AgCuScSe3 [Cmcm] by r2SCAN+rVV10 -> centroid of the occupied Se 4p PDOS (EF = 0) -2.74 eV